Q: What does DFT-PBEsol give for Ca2N in R-3m (-1.5% biaxial strain in the (0001) plane)?
A: The a is 3.504 Å, the c lattice constant is 19.09 Å, the mass density is 2.311 g/cm^3, the nearest-neighbor distance averaged over all atoms is 2.381 Å, the minimum first-shell coordination distance d$_{min}$ of Ca is 2.381 Å and the longest center-to-vertex distance in the Ca coordination polyhedron is 2.381 Å.
In experiments on unstrained Ca2N (anti-CdCl2 type, R-3m), a = 3.638 Å.